First-principles data

Crystal & Space group & System & Method & Remark & Result \\
\hline
CsCrSb2S7 & C2 & spins parallel & SCAN0 & doubtful: the step to a band edge, which was taken from another method's bands, may not hold here & calculated band gap Eg 3.04 eV \\
COSe & R3m, no. 160 & - & DD-RSH-CAM & - & calculated band gap Eg 7.05 eV \\
Ta3Al4 & Immm, no. 71 & - & PET-OMat-S (machine-learned potential) & - & enthalpy of formation -0.18 eV per atom \\
KYbBr3 & Pm-3m, no. 221 & - & DFT (PBEsol) & - & lowest q = 0 optical phonon frequency ν_opt (minus sign if imaginary) -41.68 cm-1; average ε∞ 3.025; polarization-averaged long-wavelength refractive index 1.739; birefringence n∥ − n⊥ relative to the optic axis 0.000 \\